Computed values

r2SCAN+rVV10 gives In2AsP (P-4m2) a mean on site force constant (In) of 137 N/m, a mean on site force constant (As) of 161 N/m and a mean on site force constant (P) of 159 N/m.
r2SCAN with spin–orbit coupling predicts that CaZnSbF (P4/nmm) (remark: The undoped crystal's own electrons and holes change the coefficient by 10 μV/K or more up to 10¹⁹ per cm³ at 600 K and up to 10¹⁹ at 900 K, and the second set's often at heavier doping and lower temperature too. Those values, of which some even have their sign reversed, hang on the gap, and on giving electrons and holes the same relaxation time. r2SCAN usually makes a gap too narrow. HSE06 gives these bands a gap of 0.76 eV) has a undoped carriers of each sign (300 K) of 9.4e+15 per cm³, a undoped carriers of each sign (600 K) of 1.1e+18 per cm³ and a undoped carriers of each sign (900 K) of 7e+18 per cm³.
r2SCAN predicts that BaZrSi2O7 (P21/c) has a mean phonon frequency (Ba) of 99 cm-1, a mean phonon frequency (Zr) of 229 cm-1, a mean phonon frequency (Si) of 593 cm-1 and a mean phonon frequency (O) of 481 cm-1.
r2SCAN predicts that SrMgGe2O6 (C2/c) (at 300 K) has a lattice thermal conductivity within one 100 nm grain (a) of 3.5 W/(m K), a lattice thermal conductivity within one 100 nm grain (b) of 3.1 W/(m K) and a lattice thermal conductivity within one 100 nm grain (c) of 4.0 W/(m K).